Calculated properties

According to ωB97X-D3(BJ), the gas-phase oxidative addition Rh(C2H4)Cp + CH4 → RhH(C2H4)(CH3)Cp has a net charge on the Rh atom in reactant 1 by Hirshfeld partitioning of 0.31 e, a length of the carbon–hydrogen bond that reacts in the second reactant of 1.10 Å, a Mayer bond order (MBO) of the reactive C–H bond in the second reactant of 1.00 and a charge on the carbon centre in the second reactant by Hirshfeld partitioning of -0.17 e.
According to ωB97X-D3(BJ), the oxidative addition of SiH2Cl2 to Rh(acac)(CO) to form Rh(SiH2Cl)(acac)Cl(CO) in the gas phase (acac: acetylacetonate) has a net charge on the Rh atom in reactant 1 by Hirshfeld partitioning of 0.26 e, a length of the silicon–chlorine bond that reacts in the second reactant of 2.04 Å, a Mayer bond order (MBO) of the reactive Si–Cl bond in the second reactant of 1.18 and a charge on the silicon centre in the second reactant by Hirshfeld partitioning of 0.35 e.
At the ωB97X-D3(BJ) level, the gas-phase activation of NH3 by Rh(Me-amd)(CO) to give the oxidative addition product RhH(Me-amd)(NH2)(CO) (Me-amd: N,N'-dimethylacetamidinate) shows a net charge on the Rh atom in reactant 1 by Hirshfeld partitioning of 0.21 e, a length of the nitrogen–hydrogen bond that reacts in the second reactant of 1.01 Å, a Mayer bond order (MBO) of the reactive N–H bond in the second reactant of 1.00 and a charge on the nitrogen centre in the second reactant by Hirshfeld partitioning of -0.33 e.
According to ωB97X-D3(BJ), the reaction Rh(acac) + HCl → RhH(acac)Cl in the gas phase (acac: acetylacetonate) (remark: a ground state's spin is unsure) has a net charge on the Rh atom in reactant 1 by Hirshfeld partitioning of 0.36 e.
At the ωB97X-D3(BJ) level, gas-phase SiH4 activation by Rh(acac)(CO) via oxidative addition to form RhH(SiH3)(acac)(CO) (acac: acetylacetonate) shows a net charge on the Rh atom in reactant 1 by Hirshfeld partitioning of 0.26 e, a length of the silicon–hydrogen bond that reacts in the second reactant of 1.48 Å, a Mayer bond order (MBO) of the reactive Si–H bond in the second reactant of 0.96 and a charge on the silicon centre in the second reactant by Hirshfeld partitioning of 0.29 e.
At the ωB97X-D3(BJ) level, the gas-phase oxidative addition Rh(C2H4)Cp + CH3CH2I → Rh(C2H4)(C2H5)CpI shows a net charge on the Rh atom in reactant 1 by Hirshfeld partitioning of 0.31 e, a length of the carbon–iodine bond that reacts in the second reactant of 2.13 Å, a Mayer bond order (MBO) of the reactive C–I bond in the second reactant of 1.03 and a reaction-site C charge in the second reactant from Hirshfeld population analysis of -0.08 e.
According to ωB97X-D3(BJ), the gas-phase reaction Rh(acac) + SiH4 → RhH(SiH3)(acac) (acac: acetylacetonate) (remark: a ground state's spin is unsure) has a net charge on the Rh atom in reactant 1 by Hirshfeld partitioning of 0.36 e.
At the ωB97X-D3(BJ) level, the homogeneous gas reaction in which RhCl(PF3) oxidatively adds HCl to afford RhHCl2(PF3) shows a net charge on the Rh atom in reactant 1 by Hirshfeld partitioning of 0.35 e, a length of the chlorine–hydrogen bond that reacts in the second reactant of 1.28 Å, a Mayer bond order (MBO) of the reactive Cl–H bond in the second reactant of 0.99 and a charge on the chlorine centre in the second reactant by Hirshfeld partitioning of -0.13 e.
According to ωB97X-D3(BJ), the gas-phase oxidative addition Rh(C2H4)(acac) + H2O → RhH(C2H4)(acac)(OH) (acac: acetylacetonate) has a net charge on the Rh atom in reactant 1 by Hirshfeld partitioning of 0.33 e, a length of the oxygen–hydrogen bond that reacts in the second reactant of 0.96 Å, a Mayer bond order (MBO) of the reactive O–H bond in the second reactant of 1.00 and a charge on the oxygen centre in the second reactant by Hirshfeld partitioning of -0.33 e.
According to ωB97X-D3(BJ), the gas-phase oxidative addition Rh(MeCp) + SiH2Cl2 → RhH(SiHCl2)(MeCp) has a net charge on the Rh atom in reactant 1 by Hirshfeld partitioning of 0.23 e, a length of the silicon–hydrogen bond that reacts in the second reactant of 1.47 Å, a Mayer bond order (MBO) of the reactive Si–H bond in the second reactant of 0.94 and a charge on the silicon centre in the second reactant by Hirshfeld partitioning of 0.35 e.
At the ωB97X-D3(BJ) level, the gas-phase oxidative addition Rh(EtCp)(CO) + H2 → RhH2(EtCp)(CO) shows a net charge on the Rh atom in reactant 1 by Hirshfeld partitioning of 0.21 e, a length of the reacting H–H bond in the second reactant of 0.76 Å and a Mayer bond order of the reactive hydrogen–hydrogen bond in reactant 2 of 1.00.
At the ωB97X-D3(BJ) level, the gas-phase oxidative addition Rh(EtCp)(CO) + Si2H6 → Rh(EtCp)(SiH3)2(CO) shows a net charge on the Rh atom in reactant 1 by Hirshfeld partitioning of 0.21 e, a length of the reacting Si–Si bond in the second reactant of 2.33 Å, a Mayer bond order of the reactive silicon–silicon bond in reactant 2 of 0.95 and a reaction-site Si charge in the second reactant from Hirshfeld population analysis of 0.2 e.